r²SCAN predicts that ZrIn3 (space group I4/mmm) has a density of 8.08 g/cm³, an energy above competing phases of -15 meV/atom, a cohesive energy of 3.56 eV/atom and a states at Fermi level of 0.32 per eV per atom. optB88-vdW predicts that CsRhSb (space group P4/nmm) has a calculated band gap of 0.00 eV. DD-r²SCANH with spin-orbit coupling gives ordered Mg0.5Cd0.5O (space group R-3m) a calculated band gap of 3.97 eV. r²SCAN gives Li8Y (space group I4/mmm) a formation energy of 0.08 eV per atom. r²SCAN predicts that LuPO4 (space group P6222) has a density of 5.48 g/cm³, an energy above competing phases of 72 meV/atom and a cohesive energy of 6.37 eV/atom. In experiments on LuPO4 (I41/amd), the density is 6.53 g/cm³. r²SCAN gives Ga3O3(BO3) (space group P63/m) a density-of-states mass of the electrons of 0.34 mₑ, an electron mass in the lightest direction of 0.33 mₑ, an electron mass in the heaviest direction of 0.35 mₑ, an electrons' distance to the next band at their edge of 2.66 eV, a density-of-states mass of the holes of 9.10 mₑ and a hole mass in the lightest direction of 4.95 mₑ. r²SCAN predicts that ScIrH (space group Pmma) has a volume of 12.0 Å³ per atom. AMSET in r²SCAN with spin-orbit coupling gives LiSmSe2 (space group P3m1) (temperature: 300, carriers: holes, doping: 19) a Seebeck coefficient with 10¹⁹ holes per cm³ at 300 K by AMSET of 248 μV/K. r²SCAN+rVV10 predicts that Ag2GaSe2I (space group Cc) has a calculated band gap of 1.38 eV. a fit to the RPA's screening (on r²SCAN's bands) gives ZnZrNI3 (space group Pmmn) an inverse range of the screening of 1.20 Å⁻¹. r²SCAN+rVV10 gives Sb3AsO6 (space group P-1) a formation energy of -1.40 eV per atom. r²SCAN predicts that MgCu4In (space group F-43m) has a width of the hyperbolic range of photon energy of 0.00 eV, a chroma C* of 2, a lightness L* of 85, a redness a* of -1, a yellowness b* of -1 and a least plasma energy over polarisations of 6.89 eV. r²SCAN+rVV10 gives MgCuSn3P5 (space group C2) a volume of 23.3 Å³ per atom. r²SCAN+rVV10 predicts that TlSrPS4 (space group P21/m) has a density of 4.08 g/cm³, an energy above competing phases of 10 meV/atom and a cohesive energy of 3.97 eV/atom. r²SCAN, of the electrons alone, at long wavelengths gives SrCuScS3 (space group Cmcm) a birefringence of 0.295. GGA-PBEsol predicts that Li2ScCu2As2 (space group R-3m) has a density of 5.55 g/cm³ and a states at Fermi level of 0.20 per eV per atom.